MgNiCo5O12 (space group P1) was studied in r2SCAN+U+rVV10, where its valence-band density-of-states effective mass equals 12 m0, its effective density of states for holes at T = 300 K equals 1e+21 cm⁻³ and its valence-band separation E_v1 − E_v2 within the VBM spin channel equals 0.03 eV.